orthorhombic CoFe2Ni2 (space group Imm2, No. 44); DFT (PBE); mean interatomic distance between cobalt and its 12 nearest neighbouring atoms: 2.508 Å